First-principles data

| Compound | Symmetry | Method | Heat of formation [eV per atom] |
|---|---|---|---|
| NaAlP2Se3S3 | P1 | LDA | -0.61 |